Calculated properties

r2SCAN gives a Hᵢ center in cubic OsAl (space group Pm3̄m, cubic) (ground-state configuration, H adjacent to 2 Os and 2 Al) a shortest H-Os distance of 1.70 Å, a shortest H-Al distance of 1.84 Å and a distance of H from the nearest ideal Os site of 1.63 Å.